When Zn3As2P4 (space group P-43m) is calculated with PET-MAD-S 1.6 (machine-learned potential), the formation energy from the elements is 0.09 eV atom⁻¹.